Computed values

According to r2SCAN+rVV10, trigonal YBa2Se3 (#164) has a plasma frequency of 2.97 eV, a Fermi-surface rms average of v_F of 6.19 ×10⁵ m/s, a figure of merit ρ_0λ of 35.2 ×10⁻¹⁶ Ω m², a ħω_p,min of 1.62 eV, a highest plasma frequency ω_p in any direction of 3.45 eV and a product of bulk resistivity and mean free path (ρ_0λ) along the optimal axis of 26.3 ×10⁻¹⁶ Ω m².